DFT results

We ran r2SCAN+rVV10//rev-vdW-DF2 on O3(ads) on CH3-precovered Ru(0001) with a CH3 areal density of 5.9 × 10^14 cm⁻² (1.02 nm² cell) (remark: the same calculation in rev-vdW-DF2 missed its lab check on clean surfaces; includes a transfer of charge that depends on the cell, and is probably overstated; an adsorbed state may be short-lived; only a state on top of the layer, and a chemisorbed one may have been missed; it may split as it lands) and found that its adsorption energy (negative values indicate binding) is -1.03 eV.
When Al(CH3)3 adsorbed on Al-terminated RuAl(100) precovered with 14.9 F per nm² (1.07 nm² cell) is calculated with rev-vdW-DF2 (remark: this method missed its lab check on clean surfaces; the surface itself rearranges), the adsorption energy (negative values indicate binding) is -0.78 eV.
We ran r2SCAN+rVV10//rev-vdW-DF2 on adsorbed Cl atom on the Si-terminated (110) surface of Mo3Si carrying 17.7 preadsorbed Si per nm² (1.35 nm² cell) (remark: the same calculation in rev-vdW-DF2 missed its lab check on clean surfaces; the search may have missed a lower arrangement of the layer) and found that its adsorption energy (negative values indicate binding) is -3.64 eV and its ΔE_ads relative to the clean surface (positive = weaker adsorption) is -0.29 eV.
We ran optB88-vdW//rev-vdW-DF2 on Al(N(CH3)2)2(Me-amd) adsorbed on Al-terminated NiAl(100) (Me-amd: N,N'-dimethylacetamidinate) (remark: the same calculation in rev-vdW-DF2 missed its lab check) and found that its adsorption energy (negative values indicate binding) is -4.16 eV and its formation energy referenced to solid Al and gas-phase CH4, NH3 and H2 is 2.14 eV.
We ran rev-vdW-DF2 on Mo(C6H6)2 on H/Mo(321) at an H precoverage of 10.8 atoms/nm² (1.67 nm² cell) (remark: this method missed its lab check on clean surfaces; an adsorbate's ring lies on the surface, and has nearly left its metal) and found that its adsorption energy (negative values indicate binding) is -3.35 eV and its ΔE_ads relative to the clean surface (positive = weaker adsorption) is 1.95 eV.
We ran r2SCAN+rVV10//rev-vdW-DF2 on AlCl3/Rh(100) (remark: the same calculation in rev-vdW-DF2 missed its lab check) and found that its adsorption energy (negative values indicate binding) is -2.83 eV and its formation energy E_f with respect to solid aluminum and gaseous HCl and H2 is -5.95 eV.
We ran rev-vdW-DF2//r2SCAN+rVV10 on B2H6 adsorbed on bare monoclinic HfO2(001) (coverage 0.95 per nm², intact) (remark: not checked against measurements; the surface is metastable, as it has a lower form; at best metastable, as a reacted form is lower in r2SCAN+rVV10; a bond of the surface opens) and found that its E_ads (negative for stable adsorption) is -0.67 eV.
We ran RPBE-D3//r2SCAN+rVV10 on OH adsorbed on GaN(10-10), with one OH on each top Ga and one H on each top N (coverage 1.01 per nm², intact) (remark: not checked against measurements; at best metastable, as a reacted form is lower in r2SCAN+rVV10) and found that its E_ads (negative for stable adsorption) is -0.53 eV.